Calculated properties

| formula | space group | case | method | surface energy γ [J m-2] |
|---|---|---|---|---|
| LaCoB<sub>4</sub> | Pbam | (121) face | r2SCAN | 1.72 |
| WMoB | P4/mbm | (112) face | r2SCAN | 3.41 |